First-principles data

Compound	Space group	System	Theory	Remark	Result
(100) MgLa₂SiO₆ surface	I4/m, tetragonal	5.4 Å thick film	HSE	-	theoretical electronic band gap 5.07 eV
Sc₂HfInC (scandium hafnium indium carbide)	P4/mmm, tetragonal	-	GGA-PBEsol	-	electronic DOS in a window of about ±0.4 eV centered on the Fermi energy 0.401 states/eV per atom
V7Pt	I4/mmm	(100) surface, 8.4 Å film	r²SCAN	-	vacuum work function 4.76 eV
In2S2Se	-	neutral Se vacancy in a sheet, 35-atom cell	PBEsol+D3	-	theoretical widest band gap in the vicinity of the Fermi level 0.861 eV; theoretical electronic gap between occupied and empty levels 0.000 eV
RuIr₃ intermetallic	C2/m, monoclinic	substitutional indium on the iridium site (site 3 of 3), 1 out of 24	DFT-LDA	-	electronic DOS in a window of about ±0.4 eV centered on the Fermi energy 0.916 states/eV per atom
Cs2BaI4	C2/m	(010) surface, 10.1 Å film	DFT-LDA	-	conduction band minimum below the vacuum level 2.54 eV
Ta₂PdSe₆ (tantalum palladium selenide)	C2/m, monoclinic	substitutional phosphorus on the selenium site (site 2 of 3), 1 out of 18	PET-OMat-S (machine-learned potential)	doubtful: it includes the strain energy of another functional's geometry	substitutional energy 1.25 eV
Ge₂BiInTe₅	P3m1, trigonal	substitutional lead on the indium site, 1 out of 4	HISS	-	electronic DOS in a window of about ±0.4 eV centered on the Fermi energy 0.151 states/eV per atom
TiNbCo₆ intermetallic	P6̄m2, hexagonal	-	r²SCAN+SOC	-	electronic DOS in a window of about ±0.4 eV centered on the Fermi energy 1.046 states/eV per atom
VCr₈ intermetallic	I4/mmm, tetragonal	(100) surface, 12.7 Å thick film	HSE	doubtful: a missing or small moment may come from starting with too little spin, or none	vacuum work function 4.14 eV
Bi2Te3-type In2Te3	R-3m	Mg substituting for In, 1 in 14	r²SCAN+D3(BJ)	-	substitutional energy -0.57 eV
MgCd2S3	Cm	neutral Cd vacancy (site 2 of 4), 36-atom cell, from the pure elements	GGA-PBEsol	-	formation energy 4.29 eV
In₅NP₂Sb₂	R3m, rhombohedral	-	PET-OMat-S (machine-learned potential)	without LO-TO splitting	ω_max(Γ) 478 cm⁻¹
Cu₇Zn₂ intermetallic	-	slab model of the (101̄0) surface, ca. 12 Å thick, outermost copper exchanged for gold	HSE	-	theoretical electronic band gap 0.00 eV
WMo2Co2	I4mm	(110) surface, 8.8 Å film	EAM (force field)	-	surface energy 2.15 J m-2
Cr₂CuC (chromium copper carbide)	Pmmn, orthorhombic	-	r²SCAN-L	doubtful: the average over energy may be far from the value at the Fermi level itself, and can even change the other way	electronic DOS in a window of about ±0.4 eV centered on the Fermi energy 0.898 states/eV per atom